According to r2SCAN+rVV10, C11H23N3OS2 [P-1] has an electrons per atom (filled shells, N 2p) of 3.0, a band centre from the valence band top (filled shells, N 2p) of -5.71 eV, an electrons per atom (filled shells, S 3p) of 4.5 and a band centre from the valence band top (filled shells, S 3p) of -1.58 eV.
According to r2SCAN+U, VFeLaCaO6 [No. 1] has an electrons per atom (filled shells, La 5d) of 1.2, a band centre from the valence band top (filled shells, La 5d) of -4.01 eV, an electrons per atom (filled shells, La 4f) of 0.2, a band centre from the valence band top (filled shells, La 4f) of -3.01 eV, an electrons per atom (filled shells, Fe 3d) of 5.6 and a band centre from the valence band top (filled shells, Fe 3d) of -6.46 eV.
According to r2SCAN+rVV10, C10H10N2S6 [No. 2] has an electrons per atom (filled shells, S 3p) of 4.0 and a band centre from the valence band top (filled shells, S 3p) of -2.56 eV.
At the r2SCAN+rVV10 level, ordered Rb0.5K0.5YbP [No. 99] shows an electrons per atom (filled shells, Rb 4p) of 5.9, a band centre from the valence band top (filled shells, Rb 4p) of -13.36 eV, an electrons per atom (filled shells, K 3p) of 6.0, a band centre from the valence band top (filled shells, K 3p) of -16.29 eV, an electrons per atom (filled shells, Yb 5d) of 1.6 and an electrons per atom (filled shells, Yb 4f) of 13.8.
At the DFT-r2SCAN level, PtPdBa3 [No. 12] shows an electrons per atom (filled shells, Ba 5p) of 6.0, a band centre from the Fermi level (filled shells, Ba 5p) of -14.04 eV, an electrons per atom (filled shells, Pd 4d) of 9.7, a band centre from the Fermi level (filled shells, Pd 4d) of -2.43 eV, an electrons per atom (filled shells, Pt 5d) of 9.5 and a band centre from the Fermi level (filled shells, Pt 5d) of -2.87 eV.
According to DFT-r2SCAN, PtPd4Ba2Sb3 [No. 115] has an electrons per atom (filled shells, Sb 5s) of 1.7, a band centre from the Fermi level (filled shells, Sb 5s) of -9.63 eV, an electrons per atom (filled shells, Sb 5p) of 3.7 and a band centre from the Fermi level (filled shells, Sb 5p) of -3.10 eV.
According to DFT-r2SCAN, Al9Ni2Sr [No. 191] has an electrons per atom (filled shells, Ni 3d) of 8.9, a band centre from the Fermi level (filled shells, Ni 3d) of -3.42 eV, an electrons per atom (filled shells, Al 3p) of 2.3 and a band centre from the Fermi level (filled shells, Al 3p) of -4.16 eV.
At the DFT-r2SCAN level, Tl4UO10P2 [No. 137] shows an electrons per atom (filled shells, U 5f) of 2.5, a band centre from the valence band top (filled shells, U 5f) of -2.24 eV, an electrons per atom (filled shells, P 3p) of 1.1, a band centre from the valence band top (filled shells, P 3p) of -5.00 eV, an electrons per atom (filled shells, O 2p) of 4.8 and a band centre from the valence band top (filled shells, O 2p) of -2.75 eV.